[r2SCAN] GaP1−xAsx (x = 0.107) [P63mc, #186], disordered solid solution: average Ga–P bond length = 2.36 angstrom, average Ga–As bond length = 2.43 angstrom